First-principles data

Task: estimate the DFT (r2SCAN) result for Ca$_2$InMg (No. 123).
Answer: formation energy -0.36 eV/atom

Task: estimate the DFT (r2SCAN) result for Ag$_6$Al$_4$Ba (No. 187).
Answer: formation energy -0.12 eV/atom

Task: estimate the DFT (r2SCAN) result for CoIr$_2$La$_6$Pt (No. 146).
Answer: formation energy -0.59 eV/atom

Q: What does DFT (r2SCAN) give for Ba$_3$La$_2$MoO$_9$ (No. 164)?
A: The formation energy is -3.01 eV/atom.

Task: estimate the DFT (r2SCAN) result for Y3RuIr2In2Sn (Amm2).
Answer: formation energy -0.72 eV/atom

Q: What does r²SCAN+U give for CsO$_8$TiW$_2$ (No. 12)?
A: The formation energy is -2.47 eV/atom.

Task: estimate the DFT (r2SCAN) result for lanthana (No. 167).
Answer: formation energy -3.63 eV/atom
In experiments on La2O3 (A-type hexagonal, P-3m1), the formation enthalpy is -1793.7 kJ/mol, or -3.7181 eV/atom.

Q: What does r²SCAN+rVV10 give for O$_8$SV$_2$ (No. 62)?
A: The formation energy is -2.00 eV/atom.

Task: estimate the DFT (r2SCAN) result for TiVAg (I4/mmm).
Answer: formation energy 0.07 eV/atom

Task: estimate the DFT (r2SCAN) result for K$_2$MgO$_6$Pu (No. 225).
Answer: formation energy -2.23 eV/atom

Q: What does DFT (r2SCAN) give for BiNiTe (No. 31)?
A: The formation energy is -0.16 eV/atom.

Q: What does DFT (r2SCAN) give for AgAu$_2$RhSr$_8$ (No. 10)?
A: The formation energy is -0.38 eV/atom.

Task: estimate the r²SCAN+U result for B$_2$MnO$_{16}$S$_4$ (No. 14).
Answer: formation energy -1.76 eV/atom

Task: estimate the DFT (r2SCAN) result for ordered Rb$_{0.5}$K$_{0.25}$Na$_{0.25}$Pb (No. 63).
Answer: formation energy -0.34 eV/atom

Q: What does DFT (r2SCAN) give for AgAuHfZn (No. 216)?
A: The formation energy is -0.24 eV/atom.

Q: What does DFT (r2SCAN) give for B$_4$MgW (No. 191)?
A: The formation energy is -0.26 eV/atom.